When LaBiIn2O6 (Pmn21) is calculated with PBEsol, the energy of mixing from LaInO3 and BiInO3 in the Pnma structure is 3.387 meV/atom.